DFT results

Within r2SCAN+rVV10, H2S precursor or gas species adsorbed on hydroxylated anatase TiO2(001), terminal OH site density 4.7/nm² (intact molecule, surface coverage 0.78 nm^-2) (remark: the real surface's reconstruction is left out) is found to have a net charge of the adsorbed species by Bader partitioning of 0.06 e and an E_vac(after adsorption) − E_vac(before adsorption) of 0.10 eV.
Within r2SCAN+rVV10, rock salt-type AlN:Cr (25% of cations) (fully relaxed, single Al36Cr12N48 SQS) (remark: an electronic state is unsure) is found to have an average effective coordination number of Al of 6.0, an average bond length lav of Al of 2.027 Å, an average effective coordination number of Cr of 6.0, an average bond length lav of Cr of 2.061 Å, an average effective coordination number of N of 6.0 and an average bond length lav of N of 2.035 Å.